rock-salt lead(II) telluride (Fm3̄m, #225), +1.6% biaxial strain in the (111) plane | DFT-LDA | unit cell dimension a 6.421 Å | density ρ 8.406 g/cm³ | average nearest-neighbor distance 3.211 Å | min. Te–1NN distance 3.211 Å | largest Te–ligand distance in the first coordination shell 3.211 Å | strain perpendicular to the (111) plane -1.756 %; vs experiment: PbTe (Fm-3m): a = 6.461 Å (single crystal, undoped); unstrained PbTe (Fm-3m): density 8.16 g/cm³ (300 K)
CoNiCu (C2), -1.5% biaxial strain in the (010) plane | DFT (PBEsol) | unit cell dimension a 4.215 Å | lattice parameter b 7.521 Å | c 4.209 Å | density ρ 9.547 g/cm³ | average nearest-neighbor distance 2.423 Å | min. Co–1NN distance 2.403 Å
InAuSe (Cmme, #67) | DFT (PBE) | unit cell dimension a 6.119 Å | lattice parameter b 10.89 Å | c 6.262 Å | density ρ 6.221 g/cm³ | average nearest-neighbor distance 2.623 Å
HfWCSi (R3m, #160) | DFT (PBEsol) | unit cell dimension a 3.191 Å | c 19.03 Å | density ρ 11.94 g/cm³ | average nearest-neighbor distance 2.278 Å
TiVO₄ (I4̄m2, #119), +1.5% biaxial strain in the (110) plane | DFT (PBEsol) | unit cell dimension a 3.743 Å | c 9.513 Å | density ρ 4.058 g/cm³ | average nearest-neighbor distance 1.915 Å | min. V–1NN distance 1.907 Å | largest V–ligand distance in the first coordination shell 1.937 Å
HfTaMoC3 (P-3m1), at 10 GPa | r2SCAN meta-GGA | unit cell dimension a 3.146 Å | c 15.33 Å | density ρ 12.42 g/cm³ | average nearest-neighbor distance 2.203 Å | min. C–1NN distance 2.157 Å | largest C–ligand distance in the first coordination shell 2.285 Å
ordered W₀.₅Mo₀.₅Se₀.₂₅Te₁.₇₅ (Pm, #6), -1.5% uniaxial strain along [010] | rev-vdW-DF2 | unit cell dimension a 6.087 Å | lattice parameter b 3.455 Å | c 14.05 Å | density ρ 8.610 g/cm³ | average nearest-neighbor distance 2.682 Å | min. Mo–1NN distance 2.563 Å
Hf₂ZrTaSe₈, two-dimensional crystal, -0.5% uniaxial strain in its plane, at right angles to a shortest lattice vector | DFT (PBEsol) | unit cell dimension a 3.639 Å | lattice parameter b 12.55 Å | average nearest-neighbor distance 2.620 Å | separation of the outermost nuclei along the surface normal 3.242 Å | min. Ta–1NN distance 2.586 Å | largest Ta–ligand distance in the first coordination shell 2.601 Å